Simulation summary

According to PBEsol (partly with r2SCAN force constants) + T-matrix and Boltzmann transport, a vacancy on Zn's site in zinc-blende ZnSe (F4̄3m, cubic) (charge -2, no free-carrier scattering, 1e20 defects/cm³) (remark: the same calculation in r2SCAN missed its lab check on dopants that give free carriers; the defect's scattering is probably a little low; a lower structure may have been missed; this charge state may not be the stable one) has a relative reduction in κph (300 K) of 40 % and an additional thermal resistivity at room temperature of 36 m K/kW. According to r2SCAN + T-matrix and Boltzmann transport, a N interstitial in wurtzite BeO (charge -1, no free-carrier scattering, 1e20 defects/cm³, averaged over directions) (remark: this method missed its lab check on dopants that give free carriers; the defect's scattering is probably a little low) has a relative reduction in κph (300 K) of 56 % and an additional thermal resistivity at room temperature of 3.6 m K/kW. According to HSE06 (partly with r2SCAN force constants) + T-matrix and Boltzmann transport, Mn incorporated on the In sublattice in c-In₂O₃ (C2-symmetric In site, charge +2, 2 unpaired electrons, no free-carrier scattering, 1e20 defects/cm³) (remark: the same calculation in r2SCAN missed its lab check on dopants that give free carriers; the defect's scattering is probably a little low; leaves out scattering by the defect's spin or reorientation) has a relative reduction in κph (300 K) of 19 % and an additional thermal resistivity at room temperature of 19 m K/kW. At the PBEsol (partly with r2SCAN force constants) + T-matrix and Boltzmann transport level, Sb incorporated on the Zn sublattice in wurtzite ZnO (P6₃mc, hexagonal) (charge +2, 1 unpaired electron, no free-carrier scattering, 1e20 defects/cm³, averaged over directions) (remark: the same calculation in r2SCAN missed its lab check on dopants that give free carriers; the defect's scattering is probably a little low; leaves out scattering by the defect's spin or reorientation) shows a relative reduction in κph (300 K) of 53 % and an additional thermal resistivity at room temperature of 25 m K/kW. At the r2SCAN + T-matrix and Boltzmann transport level, Co incorporated on the Ga sublattice in zinc-blende GaSb (F4̄3m, cubic) (charge -1, 3 unpaired electrons, no free-carrier scattering, 1e20 defects/cm³) (remark: this method missed its lab check on dopants that give free carriers; the defect's scattering is probably a little low; leaves out scattering by the defect's spin or reorientation) shows a relative reduction in κph (300 K) of 19 % and an additional thermal resistivity at room temperature of 6.4 m K/kW. At the r2SCAN + T-matrix and Boltzmann transport level, Co incorporated on the Al sublattice in wurtzite AlN (charge +2, no free-carrier scattering, 1e20 defects/cm³, averaged over directions) (remark: this method missed its lab check on dopants that give free carriers; the defect's scattering is probably a little low) shows a relative reduction in κph (300 K) of 48 % and an additional thermal resistivity at room temperature of 2.7 m K/kW. According to r2SCAN + T-matrix and Boltzmann transport, Ca incorporated on the C sublattice in zinc-blende SiC (charge +2, Ca relaxed off the site, no free-carrier scattering, 1e20 defects/cm³) (remark: this method missed its lab check on dopants that give free carriers; the defect's scattering is probably a little low; may not be converged in the phonon mesh) has a relative reduction in κph (300 K) of 62 % and an additional thermal resistivity at room temperature of 3.3 m K/kW. According to PBEsol (partly with r2SCAN force constants) + T-matrix and Boltzmann transport, interstitial H in ZnTe (F-43m) (charge -1, no free-carrier scattering, 1e20 defects/cm³) (remark: the same calculation in r2SCAN missed its lab check on dopants that give free carriers; the defect's scattering is probably a little low; rough, as an atom is too loosely held to be harmonic) has a relative reduction in κph (300 K) of 65 % and an additional thermal resistivity at room temperature of 86 m K/kW. At the r2SCAN + T-matrix and Boltzmann transport level, a C interstitial in β-Si₃N₄ (charge -2, no free-carrier scattering, 1e20 defects/cm³, averaged over directions) (remark: this method missed its lab check on dopants that give free carriers; the defect's scattering is probably a little low; this method makes the pure crystal's conductivity far too high; a defect's relative effect may be much too large) shows a relative reduction in κph (300 K) of 60 %. At the HSE06 (partly with r2SCAN force constants) + T-matrix and Boltzmann transport level, a Fe interstitial in C (Fd3̄m, cubic) (charge +2, no free-carrier scattering, 1e20 defects/cm³) (remark: the same calculation in r2SCAN missed its lab check on dopants that give free carriers; from a small supercell, whose images affect the defect strongly) shows a relative reduction in κph (300 K) of 88 % and an additional thermal resistivity at room temperature of 2.7 m K/kW.